According to GGA-PBEsol, the (010) surface of SrO3 (space group Aea2) (12.9 Å film) has an ionization energy of 4.50 eV.
According to MS-PBEl, Hg3 S2 Te1(010) surface (space group Cc) (6.5 Å film) has an ionization energy of 5.26 eV.
According to rev-vdW-DF2, an ultrathin sheet of Mo3 S4 Se6 W2 (space group Cm) (2 layers) (remark: doubtful) has an ionization energy of 5.26 eV.
At the r²SCAN level, Pb1 Se2 Sn1(100) surface (space group P4/nmm) (6.5 Å film) shows an ionization energy of 4.63 eV.
According to GGA-PBEsol, Al1 In1 P1 Sb1(11-20) surface (space group P3m1) (8.5 Å film) has an ionization energy of 5.15 eV.
At the GGA-PBEsol level, the (001) surface of Li2GeF6 (space group P42/mnm) (8.8 Å film) shows an ionization energy of 8.38 eV.
At the DFT-LDA level, an ultrathin sheet of Bi1 S3 Sb3 Te3 (space group Pm) (2 layers) (remark: doubtful) shows an ionization energy of 5.16 eV.
According to HLE17, the (010) surface of CdTe (space group Pbca) (4.6 Å film) has an ionization energy of 6.83 eV. As measured, CdTe (F-43m) has an ionisation energy of 5.8 eV.
According to r²SCAN, F1 Hf1 S2 Tl1(010) surface (space group P2<sub>1</sub>/m) (5.5 Å film) has an ionization energy of 5.69 eV.
At the r²SCAN level, Hg2 Mg1 S4 Zn1(11-20) surface (space group R3m) (8.0 Å film) shows an ionization energy of 6.20 eV.
At the optB88-vdW level, a sheet of YSiTe3 (space group P-31m) (2 layers) shows an ionization energy of 5.79 eV.
At the HISS level, H1 N1 Sr1(100) surface (space group Cmcm) (12.9 Å film) shows an ionization energy of 3.10 eV.
According to rVV10, a sheet of In2Te5(II) (space group C2/c) (1 layer) has an ionization energy of 5.12 eV.
According to GGA-PBEsol, a slab model of the (110) surface of O2 Pb1 (about 9 Å thick, with Se for the outermost O) has an ionization energy of 6.32 eV.
According to r²SCAN+rVV10, an ultrathin sheet of Te2 V1 (space group R3m) (4 layers) (remark: doubtful) has an ionization energy of 5.14 eV.
According to HSE03, an ultrathin sheet of Cl2 P1 Rh1 (remark: doubtful) has an ionization energy of 7.66 eV.